At the r²SCAN+rVV10 level, a gain peak (mostly the Si-H stretch of SiH bonded to three Si; the higher in wavenumber of 2 such) in the infrared difference spectrum (after less before, reacting groups only, field normal to the surface, 20 cm-1 line width) of the step Si-H* + Hf(MeCp)2Me(OMe) → Si-Hf(MeCp)2(OMe)* + CH4 on H/Si(100)-(2×1) at 1 ML coverage (one H on each dimerized Si) (computational cell 1.2 nm² in area) (remark: the product may have lower forms) shows a vibrational frequency in the harmonic approximation of 2200 1/cm.